Calculated properties

- NaBa3TaS6 (space group R-3c): r2SCAN + spin-orbit coupling valence spin splitting 0.00 meV, valence spin splitting coefficient α 0.00 eV Å, conduction spin splitting 0.00 meV, conduction spin splitting coefficient α 0.00 eV Å
- C15H9Br2NO3 (space group P-1): r2SCAN + spin-orbit coupling valence spin splitting 0.00 meV, valence spin splitting coefficient α 0.00 eV Å, conduction spin splitting 0.00 meV, conduction spin splitting coefficient α 0.00 eV Å